Calculated properties

IrCl(CO)3 adsorbed on Al/Ir-terminated IrAl(110) precovered with 5.9 CH3 per nm², 1.02 nm² cell by rev-vdW-DF2 (remark: this method missed its lab check on clean surfaces) => E$_{ad}$ (negative = bound) -2.62 eV
AlH$_{3}$(N(CH$_{3}$)$_{3}$) adsorbed on Ru(0001) precovered with 11.8 F per nm², surface cell area 1.02 nm² by r2SCAN+rVV10//rev-vdW-DF2 (remark: the same calculation in rev-vdW-DF2 missed its lab check on clean surfaces; an adsorbed state may be short-lived; it may split as it lands) => E$_{ad}$ (negative = bound) -4.27 eV